Simulation summary

the loss of one H atom from adsorbed (CH3)2NNH2 to the Ru(0001) surface, leaving CH3N(CH2)NH2* and H*, at a CH2CHCH2 precoverage of 2.9 per nm² (surface cell area 1.02 nm²) was studied in harmonic transition-state theory on rev-vdW-DF2 (remark: this method missed its lab check on clean surfaces' barriers; may be too fast, as any rise to the separated fragments isn't counted), where its log10(k1/s⁻¹), forward step, T = 200 °C equals 7.6, its log10(k1/s⁻¹), forward step, T = 300 °C equals 8.5 and its log10(k1/s⁻¹), forward step, T = 400 °C equals 9.1.

Ti(OiPr)4 adsorbed on hydroxylated β-Ga2O3(010), with 5.8 terminal OH and 5.8 bridging OH per nm² (molecularly adsorbed at 0.49 per nm²) was studied in r2SCAN+rVV10, where its closest bonding distance of adsorbate Ti to surface O equals 2.08 angstrom, its closest bonding distance of adsorbate O to surface Ga equals 2.03 angstrom, its d_min(H···O) for O-H···O hydrogen bonds donated by the surface equals 1.75 angstrom, its maximum change in Ti–O bond length upon adsorption equals 0.195 angstrom and its maximum change in C–O bond length upon adsorption equals 0.027 angstrom.

A Si atom (in SiH3; bonded to 3 H, and to Pt of the surface) of the adsorbed product of the step SiH4 → SiH3* + H* on clean Pt(111) surface (surface coverage 0.94 nm⁻²) was studied in RPBE ΔSCF on r2SCAN+rVV10 geometries (remark: not checked against measurements; the program warned about the relaxation's electronic state; the product may have lower forms), where its XPS chemical shift of Si 2p3/2 vs. Si bonded to 4 H in SiH4(g) (adsorbate-free surface work function added) equals -2.49 eV.

Within HSE06//r2SCAN+rVV10, an adsorbed Al monomer on the clean (0001) surface of beta-Si3N4 (remark: the same calculation in r2SCAN+rVV10 missed its lab check on barriers; it lies within the top layers, so is no ordinary adatom; the surface is metastable, as it has a lower form) is found to have a minimum activation energy for surface diffusion by hopping of 1.737 eV.